Computed values

Within DFT (r2SCAN), rhombohedral ordered AlP0.4As0.2Sb0.4 (R3m) is found to have an electron band mass of 0.35 m_e.
Within vdW-DF-C09, rhombohedral InNbO2 (R-3m) is found to have a D(E) averaged from about 0.2 eV below to about 0.2 eV above EF of 0.472 states/eV per atom and an average vF of 4.887 10⁵ m/s.
orthorhombic ordered Cd0.6Zn0.4Se0.4Te0.6 (Imm2) (+1% biaxial strain in the (010) plane) was studied in rev-vdW-DF2, where its calculated band gap equals 0.39 eV.
Within DFT (r2SCAN), monoclinic GaSr (C2/m) is found to have an a-axis lattice constant of 7.548 angstrom, a unit cell dimension b of 4.333 angstrom, a unit-cell parameter c of 8.718 angstrom, a density ρ of 3.817 g cm⁻³, a mean NN distance of 2.926 angstrom and a mean separation ⟨d⟩ between strontium and its 6 closest neighbors of 3.377 angstrom.
cubic NO3Sc4 (Pm-3m) was studied in OFR2, where its ΔEf equals -2.85 eV/atom.
monoclinic Ag2CdGeSeTe3 (Cm) (+1% uniaxial strain along [100]) was studied in DFT (PBEsol), where its calculated band gap equals 0.00 eV.
Within DFT (PBEsol), BeCdSn2As4 (I-4) is found to have a volume of 24.7 A^3/atom.
Within HISS, Pb2InO3F (P4/nmm) is found to have a calculated direct gap Eg,dir of 3.624 eV.
tetragonal ordered Mn2FeGe0.5Si0.5 (P-4m2) (at 8 GPa) was studied in DFT (PBEsol) (remark: doubtful), where its magnetization M equals 0.51 μB per atom.
Within HSEsol, hexagonal BaGeZn (P6_3/mmc) (+1.6% biaxial strain in the (0001) plane) is found to have a D(E) averaged from about 0.2 eV below to about 0.2 eV above EF of 0.092 states/eV per atom, an E_strain of 4.407 meV atom⁻¹ and a half-trace of the in-plane stress tensor (compression negative) of 1.668 GPa.
hexagonal CsNaS (P-6m2) was studied in DFT (r2SCAN), where its ΔEf equals -1.21 eV/atom.
Within MACE-MPA-0 (machine-learned potential), tetragonal InPd2Ti (P4/mmm) is found to have a volume of 17.2 A^3/atom.
Within PET-OMAD-S (machine-learned potential), Hf3NbCN3 (Pm-3m) is found to have an incompressibility of 263 GPa.
cubic CuGaGe (F-43m) was studied in DFT (PBEsol), where its D(E) averaged from about 0.2 eV below to about 0.2 eV above EF equals 0.332 states/eV per atom, its average vF equals 11.08 10⁵ m/s, its G_VRH equals 25.44 GPa, its aggregate Young's modulus Y (VRH) equals 69.97 GPa, its elastic stiffness coefficient c11 equals 119.0 GPa and its elastic stiffness coefficient c12 equals 80.65 GPa.
tetragonal Al3As2N (I-4m2) (+1.5% uniaxial strain along [110]) was studied in DFT (r2SCAN), where its volume equals 17.8 A^3/atom.
Within AM05, tetragonal ordered ZnSn0.5Ge0.5P2 (I-4) is found to have a volume of 21.3 A^3/atom.
Within DFT (r2SCAN), TaSi4C3Ge2 (Cm) (remark: without LO-TO splitting) is found to have a maximum zone-center phonon frequency (no LO-TO splitting) of 874 cm⁻¹.
cubic Cu2GaTi (Fm-3m) was studied in RPA@r²SCAN, where its ΔEf equals -0.27 eV/atom.
tetragonal ordered Ta0.5Nb0.5C (I4_1/amd) was studied in hybrid DFT (HSE06) (remark: doubtful: it includes the strain energy of another functional's geometry), where its ΔEf equals -0.73 eV/atom.
Within r²SCAN+SOC, tetragonal Au4La5Li2Y (I4mm) is found to have a ΔEf of -0.57 eV/atom.
Within HISS, trigonal MoSe4Ta2Te2 (P3m1) (-3.6% uniaxial strain along [11-20]) is found to have a D(E) averaged from about 0.2 eV below to about 0.2 eV above EF of 0.502 states/eV per atom.
Within TM, rhombohedral AlMo3PtTi3 (R3) is found to have a ΔEf of -0.38 eV/atom.
orthorhombic F3I (Cmc2_1) was studied in HSE06+D3(BJ) (remark: doubtful: the cell's symmetry or starting geometry may have kept it from a lower structure; without LO-TO splitting), where its maximum zone-center phonon frequency (no LO-TO splitting) equals 627 cm⁻¹.
trigonal Cd3SSe2 (P3m1) was studied in DFT (PBEsol) (remark: without LO-TO splitting), where its maximum zone-center phonon frequency (no LO-TO splitting) equals 286 cm⁻¹.
Within DFT (r2SCAN), trigonal ordered Sn0.5Si0.5Pb3 (P3m1) is found to have a volume of 38.0 A^3/atom.
Within hybrid DFT (HSE06), Ta3TiV2N6 (P-6) is found to have a volume of 10.3 A^3/atom.
Cu4S3O (I-42m) (at 2.5 GPa) was studied in PET-MAD-S 1.6 (machine-learned potential), where its lowest optical phonon frequency at Γ (imaginary shown as negative) equals 103.2 cm⁻¹.
Within DFT (PBEsol), triclinic Ag2AlAsS4 (P1) is found to have a static εr of 16.2.
rhombohedral AuCuF6 (R-3) was studied in SG4, where its volume equals 14.4 A^3/atom.
Within DFT (PBEsol), tetragonal As2Si2TaTi (P4mm) is found to have an incompressibility of 155 GPa.
hexagonal CuNiTa (P6_3/mmc) was studied in SCAN+rVV10, where its ΔEf equals -0.08 eV/atom.
Within HSEsol, tetragonal BaO4S (I4_1/amd) is found to have a calculated band gap of 7.23 eV.